{"compound": "Zr2Co2Ag", "space_group": "C2/m", "method": "SOGGA", "remark": "doubtful", "atomic volume [Å3/atom]": 15.8}
{"compound": "Ag3BiSe4", "space_group": "C2/m, No. 12", "method": "PBEsol", "remark": "without LO-TO splitting", "top zone-centre optical mode [cm-1]": 195}
{"compound": "MgHg2Te3", "space_group": "Cmc21, No. 36", "method": "CAM-B3LYP", "Debye temperature from elastic constants [K]": 165.1}
{"compound": "HfZrTiSe6", "space_group": "P312, No. 149", "system": "at a pressure of 2 GPa", "method": "HSE06+D3(BJ)", "remark": "doubtful: the gap is so narrow that the bands may be crossed or inverted", "theoretical bandgap [eV]": 0.09}
{"compound": "tetragonal HfO2", "method": "PBEsol", "mean long-wavelength refractive index": 2.276, "extraordinary minus ordinary refractive index": -0.112, "experiment": "HfO2 (phase not stated): refractive index = 1.95 (infrared)"}
{"compound": "RhCu2Al3", "space_group": "P-3m1, No. 164", "method": "r²SCAN+SOC", "enthalpy of formation [eV/atom]": -0.56}
{"compound": "BeCd3SeTe3", "space_group": "P3m1, No. 156", "method": "PBEsol", "atomic volume [Å3/atom]": 29.5}
{"compound": "LaCaNi4In2", "space_group": "P-6m2, No. 187", "method": "PET-OMat-S (machine-learned potential)", "remark": "without LO-TO splitting", "top zone-centre optical mode [cm-1]": 221}
{"compound": "Li2TlGaTe4", "space_group": "I-4, No. 82", "method": "PET-OMat-S (machine-learned potential)", "lowest ω_opt(Γ) (< 0 if imaginary) [cm-1]": 40.73}
{"compound": "Ta2WCO2", "space_group": "Amm2, No. 38", "system": "fixed Ta2WCN2 cell", "method": "HSE06", "theoretical bandgap [eV]": 0.00}
{"compound": "CuRhS2", "space_group": "R-3m, No. 166", "method": "PBEsol", "remark": "without LO-TO splitting", "top zone-centre optical mode [cm-1]": 441}
{"compound": "Ge4As7N", "space_group": "R3, No. 146", "system": "fixed Si4As7N cell", "method": "r2SCAN", "theoretical bandgap [eV]": 0.00}